DFT results

Compound & Symmetry & Functional & Result & experimental value \\
\hline
Tl2Te3 & #71 & DFT-r2SCAN & density ρ 7.45 g/cm^3; energy relative to competing phases 9 meV per atom; cohesive energy (E_coh) 2.42 eV per atom & Tl2Te3 (monoclinic, Cc): density 7.988 g/cm³ (X-ray density, X-ray diffraction) \\
Pd3Te4 & #221 & DFT-PBEsol & density ρ 8.53 g/cm^3; N(EF) 0.83 per eV per atom & - \\
BaGeN2 & #64 & DFT-r2SCAN & density ρ 5.96 g/cm^3; energy relative to competing phases -87 meV per atom; cohesive energy (E_coh) 4.56 eV per atom & - \\
YRh2Zn3 & #28 & DFT-r2SCAN & density ρ 8.23 g/cm^3; energy relative to competing phases 19 meV per atom; cohesive energy (E_coh) 3.81 eV per atom; N(EF) 0.43 per eV per atom & - \\
LaNi4Zn & #187 & DFT-r2SCAN & density ρ 8.36 g/cm^3; energy relative to competing phases 18 meV per atom; cohesive energy (E_coh) 4.29 eV per atom; N(EF) 0.67 per eV per atom & - \\
PtAu & P4/nmm & DFT-r2SCAN & density ρ 19.90 g/cm^3; energy relative to competing phases 31 meV per atom; cohesive energy (E_coh) 4.52 eV per atom; N(EF) 0.84 per eV per atom & - \\
LiBa4Nb3O12 & #160 & DFT-r2SCAN & density ρ 6.02 g/cm^3; energy relative to competing phases 35 meV per atom; cohesive energy (E_coh) 6.27 eV per atom & - \\
K2PdAs2 & #63 & DFT-r2SCAN & density ρ 3.92 g/cm^3; energy relative to competing phases -76 meV per atom & - \\